Simulation summary

Q: What does DFT (PBEsol) give for Co2Ni2AsP [Imma] (remark: doubtful: the cell and its end members may not have kept one structure)?
A: The mixing enthalpy with respect to P4/nmm CoNiP and P4/nmm CoNiAs is 12.82 meV atom⁻¹.